Simulation summary

According to DFT (r2SCAN), InGa$_{3}$N$_{2}$As$_{2}$ [P3m1, no. 156] has a formation energy of -0.07 eV per atom.